Fe4OF7 in Cc
functional: r²SCAN+U
magnetic moment per atom: 0.00 Bohr magnetons per atom

CrP4O12 in P21
functional: r²SCAN+U
magnetic moment per atom: 0.12 Bohr magnetons per atom